DFT results

In the lab, BaTiO3 (tetragonal, P4mm) shows a band gap of 3.3 eV. DFT (r2SCAN) predicts that orthorhombic BTO has a theoretical bandgap energy of 2.59 eV.